DFT results

| compound | symmetry | case | method | remark | isotropic ¹¹B hyperfine coupling constant [MHz] | ¹¹B anisotropic hyperfine constant b (A∥ = a + 2b) [MHz] |
|---|---|---|---|---|---|---|
| boron nitride | F-43m | boron–nitrogen divacancy, charge +1, spin 1/2, about Cs symmetry, nucleus: B with 4 N at 1.47 to 1.60 Å, 3.06 Å from the atom with the most spin, mean of 2 alike | r2SCAN on HSE06 geometries | in a test radical the isotropic part was over 25% off the all-electron value | -4.90 | 0.76 |